Calculated properties

1. amorphous GaZnO_x (Ga/Zn = 1/2), Zn atom (bonded to 4 O at 1.91 to 2.09 Å), defect-free, quenched sample 5: HSE06 on r2SCAN geometries (remark: such values missed their lab check; a learned potential made the glass) C_Q (e²qQ/h) of ⁶⁷Zn -14.3 MHz